Calculated properties

Ni6BSi2 [P31m], Ga-for-Si substitution (GaSi), 1 out of 6
functional: optB88-vdW
remark: doubtful: it includes the strain energy of another functional's geometry
ΔE_sub: 0.51 eV

Hf2Sb [I4/mmm], (001) slab, film thickness 9.4 Å
functional: DFT (LDA)
E_vac − EF: 4.29 eV

Z phase (NbCrN), P-for-N substitution (PN), 1 out of 8
functional: PBEsol+DMFT
highest long-lived on-site d-electron moment in the paramagnetic (PM) phase: 0.158 μ_B
max. instantaneous d moment: 1.957 μ_B

In3Ga5P5As3 [Pmm2], neutral vacant In site (VIn) (next to 2 As and 2 P), 32-site supercell
functional: DFT-HSE06
computed largest spacing between adjacent energy levels near the Fermi level: 0.409 eV
computed electronic gap between occupied and empty levels: 0.000 eV

Sc5SnBi4 [I4/m], (110) slab, film thickness 13.2 Å
functional: BEEF-vdW
electronic DOS in a window of about ±0.2 eV centered on the Fermi energy: 0.434 states/eV per atom

ScAlO3 perovskite [Pnma]
functional: sX-LDA
computed largest spacing between adjacent energy levels near the Fermi level: 6.716 eV
computed electronic gap between occupied and empty levels: 6.716 eV

alpha-cristobalite SiO2, (001) slab, film thickness 7.0 Å
functional: DFT-r2SCAN
valence band maximum below the vacuum level: 8.36 eV
experiment: SiO2 (amorphous): ionisation energy = 9.4 eV

ZnBi2F12, neutral vacant F site (VF) (site 3 of 6) in a sheet, 30-site supercell
functional: DFT-PBEsol
remark: doubtful
E_vac − EF: 8.27 eV